DFT results

| Compound | System | Functional | Remark | Binding energy E_b of the xenon 3d5/2 level with respect to the vacuum level of the surface without adsorbates (calibrated to one measured line) [eV] |
|---|---|---|---|---|
| Si(111) slab with every first-layer Si terminated by a single CH₃ | Xe atom (no bond to the surface) of reacted XeF2 (split into Xe (with no bond to the surface), CH3F (with CH3 from the slab, with no bond to the surface) and F (on Si)), 0.87 nm⁻² coverage | r²SCAN ΔSCF on r²SCAN+rVV10 geometries | its lab check passed, but had no case like this; other products may be lower | 675.32 |